First-principles data

A Ga atom (bonded to 4 O; 3.04 Å from the defect) at an O vacancy (charge +2; the missing O was bonded to 3 Ga; nearest metals Ga at 2.3 Å, Ga at 2.4 Å, Ga at 2.7 Å, Ga at 3.0 Å and Ga at 3.3 Å) in amorphous Ga2O3 was studied in LAK on r2SCAN geometries (remark: such values missed their lab check; a learned potential made the glass), where its ⁷¹Ga quadrupole coupling C_Q (eQV_zz/h) equals 29.1 MHz.